Computed values

1. dissociation of gaseous ScCl$_2$Br⁺ into ScClBr and Cl⁺: ωB97M-V//ωB97X-D3(BJ) (remark: not checked against measurements) dissociation energy at 0 K 7.58 eV